With r²SCAN, we obtain for dissolved Pt in MoP (P-6m2) (rich limits set by the pure elements or spontaneous vacancies, ignoring other compounds) (remark: this method missed its lab check; this route is in doubt) an equilibrium activation energy for diffusion by the Mo vacancy mechanism, relative to its most stable site (Mo-rich limit) of 6.18 eV and an equilibrium activation energy Q for diffusion via Mo vacancies in the P-rich limit, measured from its lowest-energy site of 4.33 eV. With optB88-vdW//rev-vdW-DF2, we obtain for the reaction Ni(dmap)2* → Ni(dmap)* + dmap* on Al/Ni-terminated NiAl(110) precovered with 4.9 C2H5 per nm² (1.64 nm² cell, dmap: 1-dimethylamino-2-propoxide) (remark: the same calculation in rev-vdW-DF2 missed its lab check on clean surfaces' barriers; the layer rearranges into a higher form than its reference, and a lower one may exist; the saddle is mainly another motion than the bond's breaking; DFT didn't follow the whole path) a reaction barrier measured from the adsorbed reactant of 0.89 eV. With r²SCAN-D4/SMD//B3LYP-D4, we obtain for neutral Ge–Si bond hydrolysis in GeH₂(SiH₃)–SiH₃ (SiGe cluster model) in water (pure water, 4 explicit water molecules added, direct reaction, no adduct formed) (remark: this method missed its lab check) a G_rel of the reactant complex (RC) at 25 °C, with the infinitely separated reactants set to zero of 24.3 kJ/mol, a Gibbs free energy of the intermediate (bond cleaved, new group on the central atom) relative to the separated reactants at 25 °C of 187.5 kJ/mol and a G(product complex) − G(separated reactants) at 25 °C of 35.7 kJ/mol. With GGA-PBEsol, we obtain for the Mo adatom on the Mo/Si-terminated (103) surface of C11b MoSi₂ (ideal, unreconstructed surface) (remark: not checked against measurements; its lowest form is Mo on Si's site plus Si adatom; this ideal face wouldn't be stable in equilibrium; may not be converged with the cell's size) an effective formation energy with chemical potentials set by the stoichiometric bulk crystal at 300 °C of 2.27 eV. With RPBE on rescaled rev-vdW-DF2 geometries, we obtain for inward migration of N at the ScSi(010) surface with Sc termination (axes c < a < b, the most weakly bound atom of an adsorbed layer of 5.2 N atoms/nm² (3 per cell), with the others left on the surface, from its most stable site up to 2.15 Å deep to that 2.15 to 4.3 Å deep) (remark: not checked against measurements; not the effective barrier, as the route passes a lower minimum that would trap the atom) an energy of the saddle point relative to the starting site, without zero-point energy of 0.61 eV. With r²SCAN+rVV10 with HSE06 band edges, we obtain for a Hf-for-Mg substitution in ordered Mg₀.₅Zn₀.₅Se (P-4m2) (alloy with an ordered atomic arrangement) (remark: spin-orbit coupling matters here, and is left out; less sure for a partly filled d or f shell; the host's gap may be too narrow) a (2+/1+) CTL above the VBM of 1.99 eV, a (2+/1+) CTL below the CBM of 0.96 eV, a (1+/0) CTL above the VBM of 2.65 eV and a (1+/0) CTL below the CBM of 0.29 eV. With r²SCAN+rVV10, we obtain for the etch step (*O)3Si(OH) + H2O(g) → (*O)2Si(OH)2 + *OH (H2O breaking the Si-O back bond) on α-quartz SiO₂(10-10) with 7.6 vicinal silanols per nm² (1.31 nm² slab model) a position of the slab's highest filled level prior to reaction, with the vacuum level set to zero of -8.50 eV, a slab conduction band minimum (CBM) including surface states, relative to vacuum, before reaction of -2.06 eV and a Δμ_z per cell (TS − initial surface, z pointing out of the surface) of 0.20 e Å. Calculations on the aqueous cleavage of the Si-P bond of SiF3-PH2 (a cluster model of phosphorus-doped silicon) by water (3 further explicit waters, in pure water, associative path) with LC-ωPBE-D3(BJ)/SMD//B3LYP-D4 (remark: this method missed its lab check; the change with temperature is unreliable) yield a log10 of the per-bond transition state theory rate in s⁻¹ at 80 °C in pure H2O of 6.8 and a log10 of the per-bond transition state theory rate in s⁻¹ at 160 °C in pure H2O of 6.3. With r²SCAN+rVV10, we obtain for the reaction SiCl4 → SiCl3* + Cl* (dissociative adsorption) on bare wurtzite ZnO(10-10) (lateral cell size 1.34 nm²) a Si–O interatomic distance for the new bond in the product structure of 1.62 Å and a Cl–Zn interatomic distance for the new bond in the product structure of 2.28 Å. Calculations on a missing O atom paired with a Si-for-Hf substitution in monoclinic HfO₂ (P2₁/c) (on O bonded to 3 Hf at 2.08 Å on average, magnetization 1 μB per cell at charge +1 and 0 μB per cell at charge 0, not the lowest-energy form at charge 0) with HSE (remark: one charge is never the lowest (negative U); such energies were too low in their lab check) yield a vertical optical ionization energy, electron to the conduction band, initial charge state 0 of 2.94 eV. With B3LYP-D4/C-PCM, we obtain for the first intermediate in the aqueous cleavage of the Si-H bond of SiH2(NH2)-H (a cluster model of hydrogen-rich nitride or polysilazane) by F⁻ (3 further explicit waters, etchant at 1 mol/L, associative path; at this point: adduct) an internuclear distance of the scissile Si–H bond to the leaving group of 1.492 Å, a new Si–F bond length of 1.969 Å and a ∠(new bond, bond to LG) of 84 deg. Calculations on the gas-phase reaction CoCp(CO)2 + SiCl(OSiH3)3 → CoCl(CO)2 + Si(OSiH3)3(cyclo[CHCHCHCHCH]) (second reactant: a molecular model of a chloride; surface modeled: silica) with transition-state theory with Eckart tunneling on PW6B95-D3(BJ)//ωB97X-D3(BJ) (remark: not checked against measurements; needs a change of spin, so may be far slower; another path, which needs no crossing of spins, may set the rate) yield a log₁₀ k_∞ at 100 °C (triplet PES, k_∞ in cm³ molec⁻¹ s⁻¹) of -33.9, a log₁₀ k_∞ at 200 °C (triplet PES, k_∞ in cm³ molec⁻¹ s⁻¹) of -30.1, a log₁₀ k_∞ at 300 °C (triplet PES, k_∞ in cm³ molec⁻¹ s⁻¹) of -27.6 and a log₁₀ k_∞ at 400 °C (triplet PES, k_∞ in cm³ molec⁻¹ s⁻¹) of -25.8. With r²SCAN ΔSCF, we obtain for an O atom (neighbours In at 2.05 Å (which has 4 O), In at 2.14 Å (4 O), In at 2.24 Å (6 O), In at 2.51 Å (6 O); 1.92 Å from the defect) at an O vacancy with one H 3.8 Å away (charge -1; as H on metal; the missing O was bonded to 3 In; the metals nearest to the vacant site are In at 1.8 Å, In at 1.9 Å, In at 2.2 Å, In at 3.5 Å and In at 3.5 Å) in In₂O₃ in the amorphous state (remark: not checked against measurements; a learned potential made the glass; it may ionize in a larger cell; metals trap two of the electrons, and in HSE06 such forms are almost never as stable as charge +1; without the cell's charged background, about 0.2 eV higher per unit of positive charge) an O 1s binding energy relative to the average for oxygen in the defect-free film of -0.29 eV. With r²SCAN, we obtain for an O atom (bonded to 3 Ga; 2.96 Å from the defect) at an O vacancy (charge 0; the missing O was bonded to 4 Ga; nearest metals Ga at 1.2 Å, Ga at 1.7 Å, Ga at 2.2 Å, Ga at 2.5 Å and Ga at 3.5 Å) in Ga₂O₃ in the amorphous state (remark: such values missed their lab check; a learned potential made the glass) a C_Q (e²qQ/h) of ¹⁷O of 4.48 MHz and a quadrupolar asymmetry of 0.31. With r²SCAN, we obtain for As impurity at the Sigma 3 (112) symmetric tilt boundary about [1-10] in bcc Mo (1 solute atom per 0.73 nm²) (remark: only its sign was checked against measurements) a free-surface minus interface segregation energy per solute atom (Rice-Wang, negative = embrittling), with the most stable site on either fracture surface of -2.46 eV and a W_sep(segregated) − W_sep(clean), solute at the lowest-energy site on either fracture surface of -0.54 J m⁻². Calculations on MoF₆* + Si* → MoF₅* + SiF* on Si-terminated Mo₃Si(110) with a Si precoverage of 8.9 per nm² (lateral cell area: 1.35 nm²) with harmonic transition-state theory on optB88-vdW//rev-vdW-DF2 (remark: the same calculation in rev-vdW-DF2 missed its lab check on clean surfaces' barriers; the barrier may be far too high, as the path may not begin at the reactant's lowest pose; the barrier may be too low, as DFT didn't follow the whole path; DFT didn't follow the whole path; may be too fast, as any rise to the separated fragments isn't counted) yield a log10(k_f/s⁻¹) at 200 °C, per site at unit coverages of -0.1, a log10(k_f/s⁻¹) at 300 °C, per site at unit coverages of 2.2 and a log10(k_f/s⁻¹) at 400 °C, per site at unit coverages of 3.8. Calculations on an O atom (bonded to H and C; donating an H bond to O) of intact adsorbed hexafluoroacetylacetone (enol) on bare Cu2O(111) (coverage 0.81 per nm²) with HSE06 ΔSCF on r²SCAN+rVV10 geometries (remark: its lab check passed, but had no case like this; another termination may be more stable; the surface is metastable, as it has a lower form; includes a rearrangement of the slab; at best metastable, as a reacted form is lower) yield an O 1s binding energy (referenced to the vacuum level of the adsorbate-free surface, calibrated to one measured line) of 537.66 eV and a binding energy offset of the oxygen 1s photoemission peak from the substrate's own peak of 1.99 eV. Calculations on an O atom (bonded to 2 In and 2 Ga; 2.44 Å from the defect) at an O vacancy holding two H (charge 0; as two H on metals; the missing O was bonded to 1 In and 2 Ga; nearest metals Ga at 2.1 Å, In at 2.1 Å, Ga at 2.4 Å, Ga at 3.2 Å and In at 3.7 Å) in amorphous mixed oxide of indium, gallium and zinc in the atomic proportions 3:2:1 with LAK on r²SCAN geometries (remark: such values missed their lab check; a learned potential made the glass) yield a C_Q (e²qQ/h) of ¹⁷O of 2.70 MHz. With GGA-PBEsol, we obtain for diffusion of the O vacancy along the Σ3 (112)[1-10] symmetric tilt grain boundary in rock-salt MgO (q = 0 e) (remark: the same calculation in r2SCAN missed its lab check) an activation energy for migration along [1-10] of 2.40 eV and an activation energy for migration along [11-1] of 2.40 eV. Calculations on the reaction Si2H6* → SiH3SiH2* + H* on Si-terminated TaSi2(10-12) precovered with 7.9 CH3 per nm² (1.53 nm² cell) with optB88-vdW//rev-vdW-DF2 (remark: the same calculation in rev-vdW-DF2 missed its lab check on clean surfaces' barriers; the surface itself rearranges; an adsorbed state may be short-lived; it may split as it lands; the layer has a lower arrangement that the search missed; the layer rearranges into a higher form than its reference, and a lower one may exist; the barrier may be too low, as DFT didn't follow the whole path) yield a reaction barrier measured from the adsorbed reactant of 0.49 eV. With r²SCAN ΔSCF on r²SCAN+rVV10 geometries, we obtain for a C atom (bonded to 3 H and C; one of 2 alike) of intact adsorbed HNEt2 on Ru(0001)-p(2×2)-O (θ = 1/4, hcp sites) (surface concentration Γ = 0.99 nm⁻²) (remark: not checked against measurements) an initial-state part of the C 1s shift (relative to C bonded to 3 H and C in gaseous HNEt2, after adding the adsorbate-free surface's work function) of 1.19 eV. Calculations on the reaction cyclo[CCHCHCHCH]* → cyclo[CCCHCHCH]* + H* on Mo/N-terminated β-Mo2N(001) with harmonic transition-state theory on optB88-vdW//rev-vdW-DF2 (remark: the same calculation in rev-vdW-DF2 missed its lab check on barriers) yield a log10 k_fwd (s⁻¹) at 200 °C of 8.1, a log10 k_fwd (s⁻¹) at 300 °C of 9.1, a log10 k_fwd (s⁻¹) at 400 °C of 9.7 and a log10 of the reverse rate constant in s⁻¹ at 300 °C, per site at unit coverages of 7.4. Calculations on the reaction Al-O + NH3 → Al-NH2 + H-O of one molecule with one Al-O bond in Al₃O₃N in the amorphous state (one 1.98 Å bond picked for low TS energy and forming Al–O–Al angles of 89° and 138°, with 4 O and 1 N on the attacked Al and 3 Al on the leaving O) with r²SCAN+rVV10 (remark: a learned potential made the glass; other bonds change too) yield a zero-point vibrational energy correction for the pre-reactive complex with respect to the separated molecule and glass of 0.15 eV. With HSE06 on r²SCAN geometries, we obtain for an O atom (bonded to 1 In, 1 Ga and 1 Zn; 3.62 Å from the defect) at interstitial H (charge +1; as a hydroxyl; nearest metals Ga at 2.4 Å, Zn at 2.5 Å, In at 2.9 Å, Zn at 3.0 Å and Ga at 3.3 Å) in a-InGaZnO₄ (cooling rate 3 K/ps) (remark: such values missed their lab check; a learned potential made the glass) a C_Q (e²qQ/h) of ¹⁷O of 6.20 MHz. With RPBE, we obtain for C diffusion along the Σ13 (431)[-111] symmetric tilt grain boundary in fcc Cu (remark: the same calculation in r2SCAN missed its lab check) an energy of substitutional C relative to the lowest-energy C configuration there of 0.00 eV and a relative stability of the C interstitial (energy above the lowest-energy C state there) of 0.01 eV. With r²SCAN+rVV10, we obtain for partially Br-substituted Ge(110):H (one H per top Ge atom, 0.7 H nm⁻² exchanged for Br) (A = 1.36 nm² per surface cell) (remark: this method missed its lab check on level shifts) a vacuum potential energy step change from the unmodified surface, relative to the deep-slab potential of 0.24 eV. With r²SCAN, we obtain for an O atom (bonded to 3 Ga; 2.67 Å from the defect) at an O vacancy (charge +2; the missing O was bonded to 3 Ga; nearest metals Ga at 2.2 Å, Ga at 2.3 Å, Ga at 2.3 Å, Ga at 3.4 Å and In at 3.4 Å) in amorphous In-Ga-O with In:Ga = 1:5 (remark: not checked against measurements; a learned potential made the glass; without the cell's charged background, about 0.2 eV higher per unit of positive charge; with the core hole its sign may differ) an O 1s binding energy shift without final-state effects, relative to the O average in the defect-free film of 1.05 eV and an O 1s BE shift (initial state only, same atom, defective minus pristine) of 0.45 eV. Calculations on atomic P on the Pd(100) surface (1.6 P atoms/nm², most stable site) with rev-vdW-DF2 yield a frequency ν of the softest of the three localized P modes with the host held fixed of 186 cm^-1, a median of the three phosphorus vibration frequencies in the rigid-lattice approximation of 382 cm^-1 and a wavenumber ν̃ of the highest of three localised phosphorus vibrations in a static lattice of 382 cm^-1. Calculations on the gas-phase protolysis SiHCl3 + CH3CH(CH3)OH → SiHCl2OCH(CH3)2 + HCl with ωB97M-V//ωB97X-D3(BJ) yield a ΔG_rxn (100 °C, 1 bar) of -18.7 kJ/mol, a ΔG_rxn (200 °C, 1 bar) of -14.8 kJ/mol, a ΔG_rxn (300 °C, 1 bar) of -10.9 kJ/mol and a ΔG_rxn (400 °C, 1 bar) of -6.9 kJ/mol. Calculations on the reaction Ge-S + H2 → Ge-H + H-S of one molecule with one Ge-S bond in GeS₂ in the amorphous state (at one Ge–S–Ge linkage of 104°, 2.14 Å breaking bond selected for a low-energy final state, target Ge bonded to 3 S, leaving S to 2 Ge) with r²SCAN+rVV10 (remark: a learned potential made the glass; the attacked bond doesn't fully break) yield a computed transition-state band gap at Γ of 1.45 eV and a computed zone-centre energy gap of the cell at the product geometry of 1.91 eV. Calculations on the gas-phase Cl/N(CH₃)₂ exchange between RhCl₃ and Al(N(CH₃)₂)3 yielding Rh(N(CH₃)₂)Cl₂ and Al(N(CH₃)₂)2Cl with ωB97M-V//ωB97X-D3(BJ) (remark: not checked against measurements; a ground state's spin is unsure) yield an enthalpy change of the reaction at 298 K of -126.2 kJ/mol, a ΔG_rxn (100 °C, 1 bar) of -140.4 kJ/mol, a ΔG_rxn (200 °C, 1 bar) of -143.9 kJ/mol, a ΔG_rxn (300 °C, 1 bar) of -147.4 kJ/mol and a ΔG_rxn (400 °C, 1 bar) of -150.9 kJ/mol. With ωB97M-V/SMD//B3LYP-D4 with no outer waters, we obtain for the binding of the H₃SiO₄⁻ anion to [Ce(H₃SiO₄)(H₂O)₇]²⁺ yielding [Ce(H₃SiO₄)₂(H₂O)₆]⁺ + H₂O in water (ligand, in any protonation state: silicate) (remark: this method missed its lab check; the method's mean absolute error on like measurements is 9.3 log units) a lg K for complex formation at 25 °C of 8.9 and a standard reaction Gibbs energy at 25 °C of -50.6 kJ/mol.